First-principles data

According to GGA-PBEsol, HfZr<sub>2</sub>N<sub>3</sub> (space group No. 12) (C2/m order with 44% unlike pairs) has a ΔE<sub>f</sub> of -1.98 eV/atom. At the r²SCAN level, orthorhombic perovskite barium plumbate (started as C2/m) (remark: doubtful: it includes the strain energy of another functional's geometry) shows a ΔE<sub>f</sub> of -1.96 eV/atom. According to PBE+U, Fe<sub>4</sub>Co<sub>5</sub>Zn<sub>3</sub>O<sub>16</sub> (space group No. 115) has a ΔE<sub>f</sub> of -1.59 eV/atom. According to DFT-LDA, a sheet of TiSeTe (remark: doubtful: it includes the strain energy of another functional's geometry) has a ΔE<sub>f</sub> of -0.71 eV/atom.